Simulation summary

| Compound | Symmetry | System | Functional | Result |
|---|---|---|---|---|
| AlB2-type ScB2 | P6/mmm | - | r2SCAN+D3(BJ)-ATM | electronic DOS in a window of about ±0.4 eV centered on the Fermi energy 0.272 states/eV per atom |
| Co$_{2}$TaB$_{4}$(010) | Immm | film thickness 7.8 Å | r²SCAN | surface energy 3.67 J/m^2 |